crystal, symmetry, system, method, a-axis lattice constant [Å], lattice constant b [Å], c-axis lattice parameter [Å], density [g cm⁻³], average nearest-neighbour interatomic distance [Å], shortest Se–X distance (X in the first shell) [Å]
Sb4SeTe5, P1, +1% biaxial strain in the (010) plane, r²SCAN+D3(BJ), 4.280, 7.295, 10.62, 6.207, 2.953, 2.745